First-principles data

According to r2SCAN+rVV10, a C atom (in C2H6Al; bonded to 3 H and Al, and to Hf of the surface) of reacted AlMe3 (split into C2H6Al (on Hf and O) and CH3 (on Hf)) on clean monoclinic HfO2(001) slab (adsorbed at an areal density of 0.95/nm²) (remark: the surface is metastable, as it has a lower form; other products may be lower) has a smallest bond length d(C–H) of 1.09 Å, a C-H bond length (max) of 1.10 Å, a carbon–aluminum bond length of 2.06 Å, a d(C–Hf_surf) of 2.48 Å and a height above the topmost non-hydrogen atom of the adsorbate-free surface of 1.6 Å.